Task: estimate the r2SCAN ΔSCF on r2SCAN+rVV10 geometries result for a surface Al atom (bonded to 3 N and F; 1.8 Å below the adsorbate-free surface's top heavy atom; one of 2 alike) beside intact adsorbed EtOH on AlN(0001), with three F for every four top Al atoms (coverage 1.00 per nm²) (remark: its lab check passed, but had no case like this; the slab has an unscreened polarization field; a bond of the surface opens).
Answer: final-state contribution to the Al 2p3/2 core-level shift relative to the substrate peak 0.27 eV